Computed values

According to DFT (r2SCAN), Ti10WMoC6 (space group Cm) (no spin) has a V/N of 12.9 A^3/atom.